- hydroxylated (001) face of monoclinic-phase HfO₂ bearing 7.6 bridging OH groups per square nanometer, O atom (bonded to H and C; accepting an H bond from O, donating an H bond to O) of intact adsorbed hexafluoroacetylacetone (enol), at a coverage of 0.95/nm²: r²SCAN ΔSCF on r²SCAN+rVV10 geometries (remark: its lab check passed, but had no case like this; at best metastable, as a reacted form is lower) EB(O 1s) (adsorbate-free surface E_vac = 0, calibrated to one experimental line) 538.57 eV, O 1s binding energy shift relative to the substrate peak 3.26 eV, initial-state contribution to the O 1s core-level shift relative to the substrate peak 1.70 eV, core-hole screening contribution to the O 1s BE shift relative to the substrate signal 1.56 eV
- α-cristobalite SiO2(101) with 4.9 single silanols per nm², O atom (in C2H6ClO3Si; bonded to O and C; accepting an H bond from O) of the adsorbed product of the step O-SiMe2Cl* + O3 → O-SiMeCl(OOOMe)* (earlier: SiMe2Cl2 binds at O-H and loses Cl as HCl), coverage 0.61 per nm²: HSE06 ΔSCF on r²SCAN+rVV10 geometries (remark: its lab check passed, but had no case like this; the product may have lower forms; less sure, as electrons probably drifted into a level that the hole pulls down) EB(O 1s) (adsorbate-free surface E_vac = 0, calibrated to one experimental line) 540.10 eV, O 1s binding energy shift relative to the substrate peak 2.15 eV